NaCuCdS₂ in P3m1 / HSE06 / mean atomic volume 20.4 A^3/atom